Formula  Space group  Functional  Mean distance from Sc to its 6 nearest neighbours [Å]  Mean distance from In to its 6 nearest neighbours [Å]
Y2ScIn3Al2N8  Pm  GGA-PBEsol  2.275  2.310